Calculated properties

## InGa5P6 [Pmm2, orthorhombic], neutral P-site vacancy (V_P) (site 1 of 4), 24-atom cell
r2SCAN0 results
remark: doubtful
calculated widest band gap in the vicinity of the Fermi level: 0.640 eV
total magnetization of the cell: 0.500 μ_B
largest local magnetic moment (spin contribution): 0.097 μ_B

## Fe2PdB2 [P4/mbm, tetragonal]
r2SCAN results
ΔE_f: -0.06 eV/atom

## Zr2C (dizirconium carbide) [R-3m, rhombohedral]
r2SCAN results
N(E) within ~0.2 eV of E_F: 0.556 states/eV per atom
mean carrier speed at the Fermi energy: 3.923 10⁵ m/s

## ordered HgSe0.5Te0.5 [P3m1, trigonal], substitutional I on the Te site (I_Te) (site 1 of 3), 1 in 9
AM05 results
calculated occupied-unoccupied gap: 0.000 eV